Calculated properties

yttrium tantalum carbide (YTaC2) (space group No. 166), (11-20) facet, 8.1 Å slab by DFT-r2SCAN -> electronic DOS in a window of about ±0.2 eV centered on the Fermi energy 0.256 states/eV per atom
InGaAlAs3 (space group Cm) by PET-OMAD-S+D3(BJ) (machine-learned potential) -> formation energy -0.24 eV per atom
ordered Cd0.75Hg0.25Se (space group No. 160), point defect Se_Hg^{0}, supercell size: 32 atoms, reference: pure elements by DFT-PBEsol -> formation energy E_f 1.68 eV
titanium niobium vanadium oxide (Ti2NbVO8) (space group No. 21) by DFT-PBEsol -> net magnetization 0.16 Bohr magnetons per atom
Sb2Se3 (space group No. 62) by PBE+D3(BJ) (remark: doubtful: the k-points may have missed a band edge, or a crossing of bands) -> electron band mass 0.51 mₑ; vs observed: electron mass = 2.2 m_e
AsIn6P4Sb (space group No. 6) by DFT-PBE (remark: doubtful: it includes the strain energy of another functional's geometry) -> formation energy -0.17 eV per atom
Ge4Si3C (space group R3m), neutral Ge vacancy (site 4 of 4), 32-atom cell by GFN1-xTB (tight binding) -> electronic DOS in a window of about ±0.4 eV centered on the Fermi energy 0.243 states/eV per atom
hexagonal B2Ta by DFT-PBE -> highest zone-center phonon frequency of the computed cell 789.3 cm^-1
Ni-In compound NiIn2 (space group No. 140), (1 0 1) facet, 6.3 Å slab by DFT-PBE -> electron work function 4.21 eV
ordered Sn0.5Ge0.5Bi2Se4 (space group No. 8), atomically thin sheet, 2L by PBE+D3(BJ) -> mean nearest-neighbor separation 2.828 angstrom, distance between the outermost atomic planes 23.78 angstrom, mean interlayer d-spacing 13.13 angstrom
BiSSbTe2 (space group No. 8) by DFT-r2SCAN -> reciprocal of the direction-averaged inverse hole effective mass 0.512 mₑ
ordered CuGa0.5Al0.5O2(11-20) surface (space group No. 164), 5.8 Å slab by DFT-PBEsol -> IP 4.88 eV